Simulation summary

Compound  Case  Functional  Remark  Isotropic ¹⁷O hyperfine coupling [MHz]  Principal ¹⁷O hyperfine value (smallest in size) [MHz]  Principal ¹⁷O hyperfine value (middle in size) [MHz]  Principal ¹⁷O hyperfine value (largest in size) [MHz]
low-density a-InGaZnO₄ model with ρ = 4.75 g·cm⁻³  O atom (neighbours Zn at 2.03 Å (which has 4 O), In at 2.06 Å (3 O), In at 2.08 Å (5 O); 5.52 Å from the defect) at an O vacancy holding one H (charge 0; as H on metal; the missing O was bonded to 1 In, 1 Ga and 1 Zn; nearest metals In at 2.1 Å, Zn at 2.1 Å, Ga at 3.0 Å, Ga at 3.5 Å and Zn at 3.7 Å)  HSE06 on r2SCAN geometries  not checked against measurements; a learned potential made the glass; this form is never the stable one in HSE06  -65.0  -43.0  -43.0  -108